First-principles data

With revM06, we obtain for Y2SnTe4 in Cm, #8 a theoretical minimum direct band gap of 2.616 eV.
Calculations on Cd2GeSiN4 in I-4 with r2SCAN yield a crystallographic density Dx of 6.361 g/cm^3, a mean nearest-neighbour (NN) spacing of 1.896 Å, an a-axis lattice constant of 4.872 Å, a lattice constant c of 8.393 Å and a mean distance d_avg of the 4 nearest atoms from the Cd site of 2.279 Å.
With rev-vdW-DF2, we obtain for Ba6Zn2HgIn3 in Immm, #71 (+2.25% [010]/[100] shear strain) a DOS near EF (about ±0.4 eV) of 0.759 states/eV per atom.
With r2SCAN, we obtain for Zn2In3MnS8 in R-3m, #166 a reflectivity at 589 nm of 18.75 %, a refractive index n (λ = 589 nm) of 2.511, an absorption index k at 589 nm of 0.188, a refractive index n (λ = 193 nm) of 2.349 and an absorption index k at 193 nm of 1.854.
With PBEsol, we obtain for Sc2ZrNiCu2Ga3 in Cm, #8 a formation enthalpy of -0.6 eV/atom.
With PBEsol, we obtain for Rb3SiTe3 in C2/m an avg. 1NN shell distance (Rb site) of 3.901 Å.
With GLLB-SC, we obtain for alpha-cristobalite germania an electron effective mass m* of 0.51 m_e.
Calculations on C6Cl2N2S4 in P21/c, #14 (at 4 gigapascals) with LDA yield an electron effective mass m* of 1.02 m_e.